| Compound | Space group | Method | Total magnetic moment per atom [μB/atom] |
|---|---|---|---|
| LaPdBi2 intermetallic | P4/nmm | DFT (r2SCAN) | 0.00 |
| LuZrF7 | P-421m | DFT (r2SCAN) | 0.00 |